Computed values

- hydrogenated amorphous silicon carbon nitride (SiCN:H) with 39 at.% H (model composition Si₃₆N₂₂C₂₈H₅₄), reaction Si-N + NH3 → Si-NH2 + H-N of one molecule with one Si-N bond, attack on the Si of one SiN4 unit, at a 1.79 Å bond selected for a low-lying product, leaving N shared by 3 Si at 112° and 127° to that bond: rev-vdW-DF2 on r²SCAN+rVV10 geometries (remark: not checked against measurements; the glass is a bond-switching model) initial-state energy (molecule next to the bond) referenced to the free gas and the bare glass -0.38 eV